Simulation summary

cobalt at the coincidence-lattice interface of rhodium (111) with the nitrogen-terminated (0001) face of WC-type TaN, most stable site, one solute atom per 1.00 nm², matched at 16:13 surface cells, rotated by 13.9°, TaN strained by 1.5% and 1.5%
functional: r2SCAN
remark: an idealized interface, with no sites tried inside the TaN
nearest N neighbor distance of the Co solute: 2.10 Å
nearest Rh neighbor distance of the Co solute: 2.54 Å
q_Bader of the Co solute: 0.68 e
atomic magnetic moment of the Co solute, Hirshfeld partitioning: 2.15 μB
site volume of the Co solute from Voronoi tessellation: 12.7 Å3